First-principles data

1. GeSi₂N₄ (space group Cc, #9): r2SCAN decomposition energy ΔE_d (compound minus competing phases) 11 meV/atom
2. TiIrBi (space group F4̄3m, #216): r2SCAN (remark: with spin-orbit coupling) decomposition energy ΔE_d (compound minus competing phases) 137 meV/atom
3. antiperovskite Mn3HgN (space group Pm-3m): r2SCAN decomposition energy ΔE_d (compound minus competing phases) -28 meV/atom, density of states at the Fermi energy 0.52 per eV per atom
4. RbTaN₂ (space group I4̄2d, #122): r2SCAN decomposition energy ΔE_d (compound minus competing phases) -232 meV/atom
5. Se2S (space group P21/c): r2SCAN decomposition energy ΔE_d (compound minus competing phases) 35 meV/atom
6. NaAgGaAlO₄ (space group Pc, #7): r²SCAN+rVV10 decomposition energy ΔE_d (compound minus competing phases) 63 meV/atom
7. ZnGaON (space group R3m, #160): r2SCAN decomposition energy ΔE_d (compound minus competing phases) 8 meV/atom
8. OF2 (space group Aea2): r²SCAN+rVV10 decomposition energy ΔE_d (compound minus competing phases) 88 meV/atom
9. InBr₃ (space group P3̄, #147): r2SCAN decomposition energy ΔE_d (compound minus competing phases) 29 meV/atom
10. LiPd₃H₄ (space group Pbam, #55): r2SCAN decomposition energy ΔE_d (compound minus competing phases) 36 meV/atom, density of states at the Fermi energy 0.16 per eV per atom
11. NaY₆Bi₂MgTe₆ (space group P3m1, #156): r²SCAN+rVV10 (remark: with spin-orbit coupling) decomposition energy ΔE_d (compound minus competing phases) 31 meV/atom
12. CuZnVO₄ (space group R3, #146): r²SCAN+U decomposition energy ΔE_d (compound minus competing phases) 20 meV/atom
13. Cu4Zn5Al (space group P4/m): r2SCAN decomposition energy ΔE_d (compound minus competing phases) 26 meV/atom, density of states at the Fermi energy 0.18 per eV per atom
14. ZrNF (space group P2₁/m, #11): r2SCAN decomposition energy ΔE_d (compound minus competing phases) 22 meV/atom
15. (NO)(AsF₆) (space group Pa3̄, #205): r²SCAN+rVV10 decomposition energy ΔE_d (compound minus competing phases) -72 meV/atom
16. Hf₂TiWAl₃ (space group P6mm, #183): r2SCAN (remark: with spin-orbit coupling) decomposition energy ΔE_d (compound minus competing phases) 31 meV/atom
17. MoB3As5 (space group P3m1): r2SCAN decomposition energy ΔE_d (compound minus competing phases) 57 meV/atom
18. LiTi₃Pt₂O (space group Fd3̄m, #227): r2SCAN (remark: with spin-orbit coupling) decomposition energy ΔE_d (compound minus competing phases) 102 meV/atom